{"compound": "gaseous GeCl3(OCH2CF3)", "system": "name: trichloro(2,2,2-trifluoroethoxy)germane", "method": "ωB97M-V//ωB97X-D3(BJ)", "Cl 3p share of the extra electron's orbital in the relaxed anion [%]": 48, "Ge 4s share of the extra electron's orbital in the relaxed anion [%]": 30, "Ge 4p share of the extra electron's orbital in the relaxed anion [%]": 14, "root-mean-square radius of the extra electron's orbital in the relaxed anion [Å]": 2.2}
{"compound": "gaseous SiHCl3", "system": "name: trichlorosilane (TCS)", "method": "ωB97M-V//ωB97X-D3(BJ)", "Cl 3p share of the extra electron's orbital in the relaxed anion [%]": 37, "Si 3p share of the extra electron's orbital in the relaxed anion [%]": 33, "Si 3s share of the extra electron's orbital in the relaxed anion [%]": 24, "share of the extra electron's orbital in the relaxed anion that lies outside the free atoms' occupied shells [%]": 4, "root-mean-square radius of the extra electron's orbital in the relaxed anion [Å]": 2.0}